DFT results

Q: What does r2SCAN+U give for Mg8Ni3Mn2O13 in Cm?
A: The density is 4.62 g/cm³ and the energy above competing phases is 20 meV/atom.

Q: What does r²SCAN give for Bi3MgZn2O8 in P-1 (remark: the magnetic order is undecided)?
A: The magnetic moment is 0.04 μB/atom.

Q: What does HSE06 give for pyrite-type MnTe2 in Pa-3?
A: The theoretical least direct gap is 0.67 eV.

Q: What does r2SCAN+rVV10 give for discandium trisulfide in Fddd?
A: The shear modulus is 43 GPa and the Young's modulus is 106 GPa.

Q: What does r2SCAN+U with independent particles and r2SCAN+U's gap, at long wavelengths give for SmCuO3 in R-3c?
A: The long-wave birefringence by independent particles is 0.148 and the long-wave refractive index by independent particles is 3.49.

Q: What does Boltzmann equation in r2SCAN+U give for PtVO4 in Cmmm (temperature: 300)?
A: The mean width of the phonons, as a share of their frequency, at 300 K by the Boltzmann equation in r2SCAN+U is 0.94 % and the share of the lattice thermal conductivity that is tunnelling between modes at 300 K by the Boltzmann equation in r2SCAN+U is 0.45 %.

Task: estimate the the RPA on the rivals' mixture (on r2SCAN's orbitals) result for BiRh3S6 in P-31c.
Answer: energy above the rivals' mixture by the RPA 77 meV per atom

Task: estimate the Boltzmann equation in r2SCAN result for CuAlSi2As4 in I-4 (temperature: 300).
Answer: mean lattice thermal conductivity in r2SCAN at 300 K 31.7 W/(m K), lattice thermal conductivity in its worst direction at 300 K by the Boltzmann equation in r2SCAN 30.19 W/(m K), ratio of the best direction's lattice thermal conductivity to the worst's at 300 K by the Boltzmann equation in r2SCAN 1.08, mean width of the phonons, as a share of their frequency, at 300 K by the Boltzmann equation in r2SCAN 0.47 % and share of the lattice thermal conductivity that is tunnelling between modes at 300 K by the Boltzmann equation in r2SCAN 0.43 %

Task: estimate the DD-RSH-CAM with spin-orbit coupling result for TiTeSe2O8 in Ibca.
Answer: theoretical excess of the least direct gap over the band gap by DD-RSH-CAM 0.00 eV

Q: What does r2SCAN+rVV10 give for HgCdAs4 in F222?
A: The magnetic moment is 0.00 μB/atom.

Task: estimate the r²SCAN result for the (101) surface of Ti2Tc2C3 in C2/m.
Answer: surface energy 2.09 J/m2

Q: What does r²SCAN give for Cd2Si3Se8 in P-4?
A: The volume is 27.1 Å³/atom.